Interstitial Br in β-InSe (P63/mmc) was studied in a hydrogen-like model (on r²SCAN+rVV10's band mass) (remark: a hydrogen-like estimate), where its donor ionisation energy (EC − ED) equals 0.02 eV and its ionization energy of the deepest defect level, measured from the nearer band edge equals 0.02 eV.
Be₂AuTi₂ (P4/mbm, #127) was studied in PBEsol, where its modulus of rigidity (G) equals 107 GPa and its Young's modulus of elasticity equals 259 GPa.
Within r2SCAN, gamma′-Co₃Ti is found to have a formation energy of -0.2 eV/atom.
RbPd4S2 (Cmmm) was studied in r2SCAN, where its theoretical bandgap energy equals 0.0 eV.
PtBa₃O₄ (I4/mmm, #139) was studied in r²SCAN+rVV10 (remark: with spin-orbit coupling), where its E_compound − E_competing phases equals 41 meV/atom.
the Al₂LaGe₂ (101̄3) surface (P3̄m1, #164) was studied in r²SCAN+rVV10, where its work function equals 4.1 eV.
Within r²SCAN, against HSE06's band edges, substitutional N on the O site (N_O) in Bi₂Se₃O₁₀ (C2/c, #15) is found to have an ionization energy of the deepest defect level, measured from the nearer band edge of 2.48 eV, an EA − EV of 2.51 eV, a classical barrier for nonradiative carrier capture of 0.46 eV and an E_peak of the acceptor emission of 1.41 eV.
Within r²SCAN+D4, Sc₂TeO₆ (P321, #150) is found to have a modulus of rigidity (G) of 74 GPa and a Young's modulus of elasticity of 193 GPa.
Within HSE06, pyrochlore Sc₂Ge₂O₇ is found to have a magnetization M of 0.0 μB per atom.
Within r2SCAN, a C interstitial defect (Cᵢ) in GaAg₃Mg₂ (Cmmm, #65) (remark: sensitive to the k-mesh) is found to have a binding energy of a single interstitial C atom of -3.03 eV.
the Ti₃Sc₄O₁₂ (0001) surface (R3̄, #148) was studied in r2SCAN, where its energy of adsorption of H₂O at a metal or metalloid ion site equals -0.79 eV, its energy of adsorption of CO at a metal or metalloid ion site equals -0.33 eV and its relative energy of adsorption ΔEad(CO) − ΔEad(H₂O) at a surface metal or metalloid ion equals 0.46 eV.
InSiS₃ (R3̄, #148) was studied in r2SCAN, where its magnetization M equals 0.0 μB per atom.